Computed values

* CaWO4 (I41/a): M08-HX calculated bandgap energy 8.9 eV
* WZr2TiN2 (Amm2): SevenNet-0 (machine-learned potential) (remark: without LO-TO splitting) top zone-centre optical mode 496 cm^-1